Simulation summary

- GeMoO4 [I41md], temperature: 300: Boltzmann equation in PET-OMat, on a structure that the potential relaxed and DFT didn't MLIP-BTE average phonon linewidth normalized by frequency at 300 K 1.31 %, off-diagonal share of the lattice thermal conductivity at 300 K in an MLIP-based BTE calculation 3.49 %, relative contribution of four-phonon processes to the scattering of heat-carrying modes at 300 K, from the Boltzmann transport equation with a machine-learned potential 3.6 %, MLIP-BTE mean free path Λ$_{50}$ at 50% thermal conductivity accumulation at 300 K 41.7 nm
- calcite-type VBO3 [R-3c], temperature: 300, grain: 50: Boltzmann equation in PET-OMat, on a structure that the potential relaxed and DFT didn't MLIP-BTE average phonon linewidth normalized by frequency at 300 K 0.64 %, off-diagonal share of the lattice thermal conductivity at 300 K in an MLIP-based BTE calculation 1.63 %, relative contribution of four-phonon processes to the scattering of heat-carrying modes at 300 K, from the Boltzmann transport equation with a machine-learned potential 4.3 %, MLIP-BTE mean free path Λ$_{50}$ at 50% thermal conductivity accumulation at 300 K 39.6 nm
- ferropseudobrookite (iron dititanate), temperature: 300: Boltzmann equation in PET-OMat, on a structure that the potential relaxed and DFT didn't MLIP-BTE average phonon linewidth normalized by frequency at 300 K 5.39 %, off-diagonal share of the lattice thermal conductivity at 300 K in an MLIP-based BTE calculation 15.72 %, relative contribution of four-phonon processes to the scattering of heat-carrying modes at 300 K, from the Boltzmann transport equation with a machine-learned potential 8.4 %, MLIP-BTE mean free path Λ$_{50}$ at 50% thermal conductivity accumulation at 300 K 23.1 nm
- AgIn$_{2}$AsSe$_{2}$ [I-4m2, No. 119], temperature: 300: Boltzmann equation in PET-MAD, on a structure that the potential relaxed and DFT didn't MLIP-BTE average phonon linewidth normalized by frequency at 300 K 4.21 %, off-diagonal share of the lattice thermal conductivity at 300 K in an MLIP-based BTE calculation 6.98 %, relative contribution of four-phonon processes to the scattering of heat-carrying modes at 300 K, from the Boltzmann transport equation with a machine-learned potential 33.8 %, MLIP-BTE mean free path Λ$_{50}$ at 50% thermal conductivity accumulation at 300 K 10.1 nm